r2SCAN molecular dynamics gives the recoil ejection of H from the surface of β-Si3N4(0001) with 6.0 F and 6.0 NH per nm² (H recoil perpendicular to and away from the surface, site 0.45 Å below the outermost atom, 1 H–N surface bond, cell area 1.50 nm², 0 K) (remark: not checked against measurements) a threshold energy for recoil ejection of 5.31 eV and an Eth(recoil)/E_removal(frozen atoms) of 1.06.

r2SCAN molecular dynamics gives the recoil ejection of F from the surface of fluorinated MgO(111), with 13.1 bridging F per nm² (T = 0 K, cell area A = 0.91 nm², outward recoil ⊥ surface, outermost F bound to 3 substrate Mg atoms) (remark: not checked against measurements; the fragment may still share charge with the slab where its flight was stopped) a threshold energy for recoil ejection of 9.01 eV and an Eth(recoil)/E_removal(frozen atoms) of 1.13.

r2SCAN molecular dynamics gives the recoil ejection of F from the surface of H/Si(111) (initially one H atop each surface Si) with 7.8 × 10¹⁴ cm⁻² of the H replaced by F (PKA: outermost F with 1 F–Si bond to the surface, direction: outward normal, cell: 1.15 nm², temperature: 0 K) (remark: this method missed its lab check on differences between elements' cohesive energies) a threshold energy for recoil ejection of 6.67 eV and an Eth(recoil)/E_removal(frozen atoms) of 1.17.

r2SCAN molecular dynamics predicts that the recoil ejection of CuCl from the surface of surface obtained by adding 1.5 Cl atoms per nm² to bare Cu(111) (kick along the outward normal to the group CuCl as a whole with ligands that it shared with its neighbours, which has 9 Cu-Cu and 2 Cl-Cu bonds to the surface and whose Cu lies 1.84 Å below the highest atom, 0.66 nm² cell at 0 K) (remark: this method missed its lab check on differences between elements' cohesive energies; the threshold for a recoil of one of its atoms alone could be quite different) has a threshold energy for recoil ejection of 4.72 eV and an Eth(recoil)/E_removal(frozen atoms) of 0.96.

r2SCAN molecular dynamics gives the recoil ejection of Si from the surface of clean (100) surface of Si₀.₅Ge₀.₅ with a p(2×2) arrangement of buckled dimers (kick 25° from the outward normal at a random open azimuth to the Si atom, which has 3 Si-Ge bonds to the surface and lies 0.88 Å below the highest atom, 1.22 nm² cell at 0 K) (remark: not checked against measurements) a threshold energy for recoil ejection of 6.64 eV and an Eth(recoil)/E_removal(frozen atoms) of 1.12.

r2SCAN molecular dynamics predicts that the recoil ejection of W from the surface of surface obtained by adding 14.2 H atoms per nm² to bare W(110) (kick along the outward normal to the W atom, which has 10 W-W and 3 W-H bonds to the surface and lies 1.10 Å below the highest atom, 0.85 nm² cell at 0 K) (remark: this method missed its lab check on differences between elements' cohesive energies; the free atom's calculated spin isn't the real one's; it probably has to squeeze past another atom) has a threshold energy for recoil ejection of 11.1 eV and an Eth(recoil)/E_removal(frozen atoms) of 1.11.

r2SCAN molecular dynamics predicts that the recoil ejection of SH from the surface of Ge(100)-(2×1), with one SH and one H on each dimer, and every SH on the same side of the row (kick along the outward normal to the group SH as a whole, which has 1 S-Ge bond to the surface and whose S lies 0.23 Å below the highest atom, 1.28 nm² cell at 0 K) (remark: this method missed its lab check on differences between elements' cohesive energies) has a threshold energy for recoil ejection of 3.24 eV and an Eth(recoil)/E_removal(frozen atoms) of 1.09.